Calculated properties

According to PBEsol, H segregant at the coincidence interface between Ir(111) and β-Si₃N₄(0001) (one solute atom per 1.60 nm², with Si₃N₄ strained 3.2% and 3.2% to fit a 25:3 surface-cell match at 30° rotation) (remark: the same calculation in r2SCAN missed its lab check; an idealized interface, with no sites tried inside the Si3N4; the fracture surfaces are metastable) has a Rice-Wang embrittlement energy per solute atom, signed negative for embrittlers and positive for cohesion enhancers, solute ending up on the Ir fracture surface of 0.43 eV.
According to RPBE, Li at the Σ3 (111)[1-10] symmetric tilt grain boundary in bcc Mo (one solute atom per 0.69 nm²) (remark: only its sign in r2SCAN was checked against measurements) has a Rice-Wang embrittlement energy per solute atom, signed negative for embrittlers and positive for cohesion enhancers, solute at its lowest-energy site on either fracture surface of -1.46 eV.
At the r2SCAN level, the indium impurity at the asymmetric Σ9 CSL boundary on (111)/(1̄1̄5), tilted about [11̄0], in fcc Cu (Γ = 1/1.00 atoms/nm²) (remark: only its sign was checked against measurements) shows a Rice-Wang embrittlement energy per solute atom, signed negative for embrittlers and positive for cohesion enhancers, solute at its lowest-energy site on either fracture surface of -0.64 eV and a solute-induced change in work of separation, with the solute at its most stable site on either fracture surface of -0.10 J/m2.
According to rev-vdW-DF2, Cu solute at the Rh(111)∥BLG coincidence-lattice interface (one solute in every 0.81 nm², 13:16 surface cells coincident, 13.9° twist, graphene lattice strained by -1.6% and -1.6%) (remark: the same calculation in r2SCAN missed its lab check; an idealized interface, with no sites tried inside the graphene) has a Rice-Wang strengthening energy η per solute atom (η < 0 for embrittlement, solute on the graphene side after separation) of 3.22 eV.
According to RPBE, Pt segregant at the Σ11 (113)[11̄0] STGB in fcc Rh (Γ = 1/0.84 atoms/nm²) (remark: only its sign in r2SCAN was checked against measurements) has a Rice-Wang embrittlement energy per solute atom, signed negative for embrittlers and positive for cohesion enhancers, solute at its lowest-energy site on either fracture surface of -0.24 eV.
At the RPBE level, germanium at the coincidence-lattice interface of copper (111) with the titanium-terminated (111) face of TiN (one solute atom per 0.66 nm², with TiN strained -2.4% and -2.4% to fit a 4:3 surface-cell match at 30° rotation) (remark: the same calculation in r2SCAN missed its lab check; an idealized interface, with no sites tried inside the TiN; the conductor would break within itself first) shows a Rice-Wang embrittlement energy per solute atom, signed negative for embrittlers and positive for cohesion enhancers, solute ending up on the Cu fracture surface of -0.12 eV.
According to PBEsol, In segregant at the coincidence interface between Rh(111) and β-Si₃N₄(0001) (one solute atom per 1.56 nm², with Si₃N₄ strained 2% and 2% to fit a 25:3 surface-cell match at 30° rotation) (remark: the same calculation in r2SCAN missed its lab check; an idealized interface, with no sites tried inside the Si3N4; the fracture surfaces are metastable; includes a transfer of charge that parted faces wouldn't have) has an effect of solute on work of separation, per solute atom, Rice-Wang (positive = cohesion-enhancing, negative = embrittling), Si₃N₄-side fracture surface carrying the solute of 0.85 eV.
At the PBEsol level, Ta segregated to the coincidence interface between Ru(0001) and N-terminated wurtzite AlN(0001̄) (one solute atom per 0.76 nm², with AlN strained 0.5% and 0.5% to fit a 4:3 surface-cell match at 30° rotation) (remark: the same calculation in r2SCAN missed its lab check; an idealized interface, with no sites tried inside the AlN) shows a Rice-Wang embrittlement energy per solute atom, signed negative for embrittlers and positive for cohesion enhancers, solute ending up on the Ru fracture surface of 1.20 eV.
According to RPBE, Ti substituting for Al at the coincidence interface of Al-terminated θ-CuAl2(001) with Ti(0001) (1 solute per 1.08 nm², 3:15 surface unit cell match, twist angle 15°, Ti strain 0.1% and -3.6%) (remark: the same calculation in r2SCAN missed its lab check; an idealized interface, with no sites tried inside the Ti; the partner has distorted; the interface was relaxed in a higher electronic state; the conductor would break within itself first; the fracture surfaces are metastable) has an effect of solute on work of separation, per solute atom, Rice-Wang (positive = cohesion-enhancing, negative = embrittling), CuAl₂-side fracture surface carrying the solute of 0.26 eV.
At the r2SCAN level, Sn-doped Σ9 (114)[11̄0] symmetric tilt grain boundary of fcc Ir (Γ = 1/1.25 atoms/nm²) (remark: only its sign was checked against measurements; the parted cell's thin grains changed as it relaxed) shows a solute-induced change in the work of separation per solute atom in the Rice-Wang model, solute staying where cleavage leaves it (negative = embrittling) of -1.38 eV and a ΔW_sep (solute at its as-cleaved surface site) of -0.18 J/m2.
At the RPBE level, interfacial N in the Rh(111)/bcc-Ta(110) coincidence-lattice supercell (1 solute per 0.75 nm², 6:5 surface unit cell match, twist angle 19.5°, Ta strain -0.4% and -2.4%) (remark: the same calculation in r2SCAN missed its lab check; an idealized interface, with no sites tried inside the Ta; the conductor would break within itself first) shows a Rice-Wang embrittlement energy per solute atom, signed negative for embrittlers and positive for cohesion enhancers, solute ending up on the Rh fracture surface of 1.31 eV.
According to RPBE, Cl at the Σ13 (31-40)[0001] symmetric tilt grain boundary in hcp Ru (one solute atom per 0.83 nm²) (remark: only its sign in r2SCAN was checked against measurements; the host has moments that may be an artifact) has a solute-induced change in the work of separation per solute atom in the Rice-Wang model, solute staying where cleavage leaves it (negative = embrittling) of -3.37 eV.
At the r2SCAN level, substitutional Mn on Si sites at the (101) twin boundary of C54-TiSi₂ (areal solute density 1/0.80 nm⁻², indices referred to a cell with a < b < c) (remark: not checked against measurements; the host has moments that may be an artifact) shows a Rice-Wang embrittlement energy per solute atom, signed negative for embrittlers and positive for cohesion enhancers, solute at its lowest-energy site on either fracture surface of -0.61 eV, a solute-induced change in work of separation, with the solute at its most stable site on either fracture surface of -0.12 J/m2 and a solute segregation energy to the free surface of TiSi₂, substitutional bulk reference, most favourable site on either fracture surface (negative favours segregation) of -1.40 eV.
At the RPBE level, F at the fcc Au Σ5 (310)[001] symmetric tilt GB (Γ = 1/0.54 atoms/nm²) (remark: only its sign in r2SCAN was checked against measurements) shows a Rice-Wang embrittlement energy per solute atom, signed negative for embrittlers and positive for cohesion enhancers, solute at its lowest-energy site on either fracture surface of -0.91 eV.
At the r2SCAN level, C substituting for Si at the coincidence interface of tetragonal MoSi2(110) with N-terminated WC-type TaN(0001) (one solute atom per 0.71 nm², matched at 4:9 surface cells, rotated by 0.1°, TaN strained by 2.8% and 2.5%) (remark: this method missed its lab check; an idealized interface, with no sites tried inside the TaN; the fracture surfaces are metastable; the host has moments that may be an artifact) shows an effect of solute on work of separation, per solute atom, Rice-Wang (positive = cohesion-enhancing, negative = embrittling), MoSi₂-side fracture surface carrying the solute of -1.87 eV and a change in work of separation per unit area, solute on the MoSi₂ fracture surface of -0.42 J/m2.
At the PBEsol level, Mo substituting for Cu at the Σ5 (310)[001] symmetric tilt grain boundary in θ-CuAl2 (one solute atom per 0.91 nm²) (remark: not checked against measurements; a lower, rearranged form isn't counted; may depend strongly on the coverage) shows a Rice-Wang embrittlement energy per solute atom, signed negative for embrittlers and positive for cohesion enhancers, solute at its lowest-energy site on either fracture surface of -0.17 eV.
According to PBEsol, interfacial Sc in the Cu(111)/bcc-Ta(110) coincidence-lattice supercell (1 solute per 0.78 nm², 14:10 surface unit cell match, twist angle 10.2°, Ta strain 3.1% and -2.7%) (remark: the same calculation in r2SCAN missed its lab check; an idealized interface, with no sites tried inside the Ta; the conductor would break within itself first) has a Rice-Wang embrittlement energy per solute atom, signed negative for embrittlers and positive for cohesion enhancers, solute ending up on the Cu fracture surface of -0.21 eV.
At the RPBE+D4 level, As-for-Si substitution at the commensurate interface of tetragonal MoSi₂(110) with two-layer graphene (one solute in every 0.71 nm², 4:13 surface cells coincident, 13.9° twist, graphene lattice strained by 2.1% and 1.8%) (remark: the same calculation in r2SCAN missed its lab check; an idealized interface, with no sites tried inside the graphene) shows an effect of solute on work of separation, per solute atom, Rice-Wang (positive = cohesion-enhancing, negative = embrittling), MoSi₂-side fracture surface carrying the solute of 0.07 eV.
At the r2SCAN level, V-segregated Mo(001)/TiN(001) coincidence interface (one solute atom per 0.79 nm², with TiN strained -0.7% and -0.7% to fit a 8:9 surface-cell match at 45° rotation) (remark: this method missed its lab check; an idealized interface, with no sites tried inside the TiN) shows a Rice-Wang embrittlement energy per solute atom, signed negative for embrittlers and positive for cohesion enhancers, solute ending up on the Mo fracture surface of 0.15 eV and a solute-induced change in work of separation, with the solute on the Mo side after fracture of 0.03 J/m2.
According to r2SCAN, B in an interstitial site at the commensurate RhAl(110)/low-quartz SiO₂(0001) interface with O termination on the SiO₂ side (one solute atom per 1.25 nm², with SiO₂ strained 0.9% and -1.1% to fit a 10:6 surface-cell match at 0° rotation) (remark: this method missed its lab check; an idealized interface, with no sites tried inside the SiO2; the partner has distorted; a lower structure may exist; the fracture surfaces are metastable; the conductor would break within itself first; the bare oxygen-rich face may have a lower form) has an effect of solute on work of separation, per solute atom, Rice-Wang (positive = cohesion-enhancing, negative = embrittling), RhAl-side fracture surface carrying the solute of 0.52 eV and a change in work of separation per unit area, solute on the RhAl fracture surface of 0.07 J/m2.
According to PBEsol, Mn replacing Si at the coincidence heterointerface of CoSi(001) in the B20 structure and the Ti-terminated (111) face of TiN (one solute atom per 1.15 nm², with TiN strained 1.5% and -2.4% to fit a 6:15 surface-cell match at 0° rotation) (remark: the same calculation in r2SCAN missed its lab check; an idealized interface, with no sites tried inside the TiN; the interface was relaxed in a higher electronic state; the conductor would break within itself first) has an effect of solute on work of separation, per solute atom, Rice-Wang (positive = cohesion-enhancing, negative = embrittling), CoSi-side fracture surface carrying the solute of 0.28 eV.
At the RPBE level, interstitial N at the coincidence interface of Si-terminated CoSi2(111) with Ru(0001) (one solute atom per 0.86 nm², matched at 7:13 surface cells, rotated by 5.2°, Ru strained by 2% and 2%) (remark: the same calculation in r2SCAN missed its lab check; an idealized interface, with no sites tried inside the Ru; the conductor would break within itself first) shows an effect of solute on work of separation, per solute atom, Rice-Wang (positive = cohesion-enhancing, negative = embrittling), CoSi₂-side fracture surface carrying the solute of -0.75 eV.
According to RPBE, C11b MoSi₂ with Cu substituted on Mo sites at the (103)[010] symmetric tilt grain boundary (Γ = 1/0.99 atoms/nm²) (remark: not checked against measurements) has a Rice-Wang embrittlement energy per solute atom, signed negative for embrittlers and positive for cohesion enhancers, solute at its lowest-energy site on either fracture surface of -2.11 eV.
According to r2SCAN, interfacial Sn in the Ir(111)/Ta-TaN(0001) coincidence interface (Ta-terminated TaN, WC structure type) (one solute atom per 1.02 nm², with TaN strained 2.7% and 2.7% to fit a 16:13 surface-cell match at 13.9° rotation) (remark: this method missed its lab check; an idealized interface, with no sites tried inside the TaN; the host has moments that may be an artifact; the conductor would break within itself first) has a Rice-Wang embrittlement energy per solute atom, signed negative for embrittlers and positive for cohesion enhancers, solute ending up on the Ir fracture surface of -1.87 eV and a solute-induced change in work of separation, with the solute on the Ir side after fracture of -0.29 J/m2.